1. MoKCsOF5 (Imm2), under biaxial strain of +2% in the (010) plane: hybrid DFT (HSE06) maximum distance from Cs to its first-shell neighbors 3.433 Å, relative change in the (010) interplanar spacing -1.217 %
2. CsO2Cl (Cmcm), under biaxial strain of +3% in the (100) plane: hybrid DFT (HSE06) maximum distance from Cs to its first-shell neighbors 3.420 Å, relative change in the (100) interplanar spacing -2.545 %
3. Cs2Te3 (Cmc2_1), [100] axis strained uniaxially by +2%: DFT (r2SCAN) maximum distance from Cs to its first-shell neighbors 4.132 Å, mean transverse strain ε_trans -0.544 %
4. Cs3NbO4 (Imm2), +1.5% biaxial strain in the (001) plane: hybrid DFT (HSE06) maximum distance from Cs to its first-shell neighbors 3.186 Å, relative change in the (001) interplanar spacing -0.958 %
5. HgYCsSe3 (Cmcm): hybrid DFT (HSE06) maximum distance from Cs to its first-shell neighbors 4.275 Å